Computed values

RPBE on r2SCAN geometries predicts that Rh on Ni's site in amorphous Ni50Ta50 (mean over sites) (remark: the same calculation in r2SCAN missed its lab check; a learned potential made the glass; only 2 sites gave a value; sites were chosen for an easy hop of the host's atom) has an activation energy of the vacancy hop relative to Ni's own (barrier difference less binding) of -0.20 eV.
HSE06 hybrid DFT predicts that an Al–F defect pair (Al_Si–F_O) in low quartz (silica) (charge -1, spin 1/2, about C1 symmetry, nucleus: O with 2 Si at 1.61 to 1.65 Å, 1.65 Å from the atom with the most spin) (remark: this charge is never the stable one) has a principal ¹⁷O hyperfine value (smallest in size) of -65.3 MHz, a principal ¹⁷O hyperfine value (middle in size) of -67.0 MHz, a principal ¹⁷O hyperfine value (largest in size) of -117 MHz and a core-polarization part of the isotropic ¹⁷O hyperfine coupling of 12.4 MHz.
HSE06 ΔSCF on r2SCAN+rVV10 geometries gives a surface Ga atom (bonded to 4 O; 2.5 Å below the surface's top heavy atom; one of 2 alike) of amorphous InGaZnO4 with 6.9 OH groups/nm² (remark: its lab check passed, but had no case like this; one small patch, and a learned potential made the glass; the surface is metastable, as it has a lower form) a core-level Ga 2p3/2 binding-energy shift (relative to the substrate's own line) of 0.54 eV.
r2SCAN meta-GGA predicts that the V_Ti–O complex in Ti2N (dititanium nitride) (space group P4_2/mnm, no. 136) (O coordinated by 5 Ti and 2 N) (remark: rough, from a coarse k-mesh) has a relaxation volume of -2.3 Å³.
r2SCAN meta-GGA gives a Mg–vacancy defect pair (Mg_Si–v_N) in beta-silicon nitride (space group P6_3/m, no. 176) (charge state -1, Cs symmetry) a mean distance from Mg to 3 N neighbours (for the defect's Mg) of 1.945 Å and a net spin moment of 0 μB.
transition-state theory on r2SCAN+rVV10 (no better than guessing on published processes) gives the initial uptake of RuO4 with no inhibitor on bare Ru(0001) versus amorphous Al2O3 with 7.2 F per nm² (precursor at 10 Pa) (remark: this method missed its lab check on sticking probabilities; first steps on ideal surfaces, not a film's selectivity; one patch of a glass that a learned potential made; the limits are for a further step that takes 1 s or no time; the slab has a lower form; this approach missed its lab check on selectivity; uptake on Ru(0001) may be too high) a lower limit of log10 of the uptake rate on Ru(0001) over that on fluorinated Al2O3 (150 °C) of 5.9, a lower limit of log10 of the uptake rate on Ru(0001) over that on fluorinated Al2O3 (250 °C) of 5.6, a lower limit of log10 of the uptake rate on Ru(0001) over that on fluorinated Al2O3 (350 °C) of 5.3, a upper limit of log10 of the uptake rate on Ru(0001) over that on fluorinated Al2O3 (150 °C) of 15.3, a upper limit of log10 of the uptake rate on Ru(0001) over that on fluorinated Al2O3 (250 °C) of 15.7 and a upper limit of log10 of the uptake rate on Ru(0001) over that on fluorinated Al2O3 (350 °C) of 15.8.
harmonic transition-state theory on optB88-vdW//rev-vdW-DF2 predicts that SiH2Cl2* dissociation to SiHCl2* + H* at the (111) surface of molybdenum (remark: the same calculation in rev-vdW-DF2 missed its lab check on barriers; it probably has a faster way to split) has a log10 of the forward rate constant in s⁻¹ (200 °C) of 12.7, a log10 of the forward rate constant in s⁻¹ (300 °C) of 12.8, a log10 of the forward rate constant in s⁻¹ (400 °C) of 12.8, a log10 of the backward rate constant in s⁻¹ (300 °C, per site at unit coverages) of 5.1 and a log10 of the reaction probability per collision from the gas (300 °C) of 0.0.
rev-vdW-DF2//r2SCAN+rVV10 gives the reaction [C6H4N3]H* + Hf(NMe2)4 → [C6H4N3]Hf(NMe2)3* + HNMe2 (Hf(NMe2)4 = tetrakis(dimethylamido)hafnium) at a full inhibitor layer of benzotriazole (bound by benzotriazole → C6H5N3*; 1.9 per nm²) on clean Ru(0001) (1.57 nm² supercell) (remark: not checked against measurements) a reaction energy (from the separated reactants to the adsorbed products) of -1.14 eV and a reaction energy (from the separated reactants to the separated products) of -0.97 eV.
r2SCAN+rVV10 gives (dimethylamino)trimethylsilane adsorbed on Si(100)-(2×1), with one H on each dimer atom (1.18 nm² cell) a change in the cell's dipole moment on adsorption (positive if its positive end points outward) of 0.13 e Å, a zero-point correction to the adsorption energy of 0.01 eV and a harmonic entropy of adsorption (250 °C, 1 bar) of -169 J/(mol K).
transition-state theory on optB88-vdW//r2SCAN+rVV10 gives the reaction [C4H9S]* + HfCl4 → Cl* + [C4H9S]HfCl3 at a full inhibitor layer of butanethiol (bound by BuSH → C4H9S* + ½ H2; 6.1 per nm²) on clean Cu(111) (at a gas pressure of 10 Pa, in a 1.48 nm² simulation cell) (remark: not checked against measurements; from a constrained structure, not a true saddle; with estimated vibrations) a log10 of the rate constant of the reaction from the adsorbed state in s⁻¹ (250 °C) of -24.9.
r2SCAN meta-GGA gives the (111) symmetric tilt boundary about the [1-10] axis in rutile-phase SnO2 a radius of the largest interstitial hole, to the nearest nucleus of 2.05 Å.
LDA on r2SCAN+rVV10 geometries gives a freestanding (111)-oriented film of R3-phase HfO2 (3 cation layers thick) (indices referred to a 5.1 × 5.1 × 5.1 Å cell, clean surfaces, faces labeled by the as-cut polarization) (remark: not checked against measurements) an energy of the crystal that it was cut from relative to the bulk monoclinic (P21/c) phase of 182.9 meV per cation.
ωB97M-V//ωB97X-D3(BJ) gives the gas-phase silylation BCl3 + Si2H6 → BCl2SiH3 + SiH3Cl a Eckart tunneling factor at the highest transition state (100 °C) of 1, a Eckart tunneling factor at the highest transition state (200 °C) of 1, a Eckart tunneling factor at the highest transition state (300 °C) of 1 and a Eckart tunneling factor at the highest transition state (400 °C) of 1.
HSE06 on r2SCAN geometries predicts that an O atom (bonded to 3 In at 2.05 to 2.21 Å) in a-InGaZnO (In:Ga:Zn = 10:1:1) (pristine structure from quench run 3) (remark: such values missed their lab check; a learned potential made the glass) has a quadrupole coupling C_Q of ¹⁷O of 6.03 MHz.
HSE06 hybrid DFT gives In-site Cu (Cu_In) in bixbyite indium oxide (space group Ia-3, no. 206) (most stable geometry for each charge state) (remark: not checked against measurements) a relaxation volume (charge 0) of -8.5 Å³.
r2SCAN meta-GGA predicts that the 90-degree Shockley partial in InP (indium phosphide) (space group F-43m, no. 216) (Burgers vector 1/6⟨112⟩, line along ⟨110⟩, glide plane (111), core structure: glide set, with the double-period reconstruction, dipole array with cores 20 Å apart) (remark: the same calculation in HSE06 missed its lab check) has a highest filled level above the bulk valence band (over both cores, with a bulk gap of 1.03 eV) of 0.47 eV and a lowest empty level above the bulk valence band (over both cores, with a bulk gap of 1.03 eV) of 1.04 eV.
DFT (PBEsol) predicts that substitutional Sc on the Si sublattice paired with a single Si vacancy in ScSi (scandium monosilicide) (space group Cmcm, no. 63) (remark: not checked against measurements) has a binding energy (positive if they attract) (Si vacancy and Sc on Si's site) of 1.26 eV.
HSE06 on r2SCAN geometries gives an O atom (bonded to 3 Ga; 2.40 Å from the defect) at an O vacancy holding one H (charge -1; as H on metal; the missing O was bonded to 3 Ga; nearest metals Ga at 1.6 Å, Ga at 1.6 Å, Ga at 2.1 Å, Ga at 3.3 Å and Ga at 3.4 Å) in a-Ga2O3 (remark: such values missed their lab check; a learned potential made the glass; metals trap two of the electrons, and in HSE06 such forms are almost never as stable as charge +1) a quadrupole coupling C_Q of ¹⁷O of 6.06 MHz.
HSE06 hybrid DFT gives Pb-site Mo (Mo_Pb) in ordered PbZr0.5Ti0.5O3 (space group R3m, no. 160) (Wyckoff 3a site, 9-fold coordinated by O, mean neighbour distance 2.77 Å) (remark: a lower state may be missing; less sure for a partly filled d or f shell; the carriers may be the host's own; a charge may not be stable; the host's gap is unsure) a transition level above valence band (-2/-4) of 3.43 eV and a transition level below conduction band (-2/-4) of 0.50 eV.
HSE06-D3(BJ)//r2SCAN+rVV10 predicts that the reaction butanal → C4H7O* + H* (as an enolate) on Cu2O(100) with 5.6 bridging OH/nm² (model of native copper oxide) (1.43 nm² supercell) (remark: r2SCAN+rVV10 missed its lab check on barriers; a lower path may exist) has an activation barrier (from the adsorbed state) of 1.70 eV and a transition-state energy (relative to the separated reactants) of 0.95 eV.
harmonic transition-state theory on RPBE//rev-vdW-DF2 gives the reaction Ir(EtCp)(cod)* → Ir(cyclo[CCH2CH2CHCHCH2CH2CH])(EtCp)* + H* on Ir(111) precovered with 1.2 (EtCp) per nm² (1.61 nm² cell, cod: 1,5-cyclooctadiene) (remark: any barrier to entering the layer is left out; may be too fast, as any rise to the separated fragments isn't counted) a log10 of the reaction probability per collision from the gas (300 °C, if the layer doesn't block it) of -20.7.
HSE06 on r2SCAN geometries predicts that an O atom (bonded to 1 In and 2 Ga; 3.79 Å from the defect) at interstitial H (charge -1; as H on metal; nearest metals Zn at 1.7 Å, Zn at 1.7 Å, In at 2.7 Å, In at 3.2 Å and Zn at 3.4 Å) in a-InGaZnO (In:Ga:Zn = 2:1:2) (remark: such values missed their lab check; a learned potential made the glass; usually not the lowest form at this charge) has a quadrupole coupling C_Q of ¹⁷O of 5.23 MHz.
HISS gives O vacancy with added H near the amorphous SiO2/amorphous InGaZnO4 interface (d_int = 1.3 Å (in a-InGaZnO4, from interface #1)) (remark: one site in one model; a lower structure may be missing; the passivant doesn't stay bonded at the defect; includes a wider rearrangement of the stack; not checked against measurements) a passivation reaction energy (negative if exothermic) exchanging atoms with H2 molecules (Fermi level at mid-gap of amorphous InGaZnO4) of -2.08 eV.
r2SCAN meta-GGA gives a suspended 1.23 nm diameter [10-10]-oriented nanowire of TaN (tantalum nitride) (space group P-6m2, no. 187) (56 atoms/cell, cell formula Ta28N28) (remark: not checked against measurements; magnetic here, unlike the bulk, perhaps spuriously) an excess energy over the bulk crystal (0 K) of 0.759 eV/atom and an excess energy per nominal surface area (0 K) of 3.46 J/m².
r2SCAN+rVV10 gives wurtzite ZnO with Cd on 25% of the cation sites (stress-free, one quasi-random Zn36Cd12O48 cell) an effective coordination number of Zn of 4.0, a mean bond length of Zn of 1.972 Å, an effective coordination number of Cd of 4.0, a mean bond length of Cd of 2.177 Å, an effective coordination number of O of 3.8 and a mean bond length of O of 2.004 Å.
HSE06 (partly with r2SCAN force constants) + T-matrix and Boltzmann transport gives Sb on In's site in zinc-blende InAs (space group F-43m) (charge +2, no free-carrier scattering, 1e20 defects/cm³, 300 K, relaxation-time approximation) (remark: the same calculation in r2SCAN missed its lab check on dopants that give free carriers; the defect's scattering is probably a little low) a phonon frequency (below which 50% of the heat is carried) of 1.0 THz and a phonon mean free path (below which 50% of the heat is carried) of 500 nm.
HSE06 on r2SCAN geometries gives an O atom (bonded to 4 In at 2.09 to 2.17 Å) in non-crystalline In-Zn oxide of metal composition In:Zn = 2:1 (pristine structure from quench run 2) (remark: such values missed their lab check; a learned potential made the glass) a quadrupole coupling C_Q of ¹⁷O of 0.77 MHz.
r2SCAN meta-GGA gives an O atom (bonded to 2 In and 1 Zn; 3.51 Å from the defect) at interstitial H (charge +1; as a hydroxyl; nearest metals Ga at 2.3 Å, Zn at 2.4 Å, Ga at 2.5 Å, Zn at 2.7 Å and Ga at 2.9 Å) in a-InGaZnO (In:Ga:Zn = 1:2:1) (remark: such values missed their lab check; a learned potential made the glass) a quadrupole coupling C_Q of ¹⁷O of 3.22 MHz and a field-gradient asymmetry η of 0.53.
harmonic transition-state theory on RPBE//rev-vdW-DF2 gives the decomposition of adsorbed SiOC(CF3)(CHC(CF3)(O)) to adsorbed hexafluoroacetylacetonate and an adsorbed silicon atom on Rh(111) (hfac: hexafluoroacetylacetonate) a log10 of the forward rate constant in s⁻¹ (200 °C) of 4.8, a log10 of the forward rate constant in s⁻¹ (300 °C) of 6.2, a log10 of the forward rate constant in s⁻¹ (400 °C) of 7.3 and a log10 of the backward rate constant in s⁻¹ (300 °C, per site at unit coverages) of 8.9.
DFT (PBEsol) gives Ba2TiO4 (Ruddlesden-Popper) ((001) film at +2% biaxial strain, space group Cmcm, the ideal Ruddlesden-Popper cell's axes a ≤ b, single domain at 0 K and fixed strain) (remark: the same calculation in r2SCAN+rVV10 missed its lab check) a mean static permittivity of 34.2, a static permittivity normal to the film of 19.2, a static permittivity along a of 41.7, a static permittivity along b of 41.7 and a static permittivity along c of 19.2.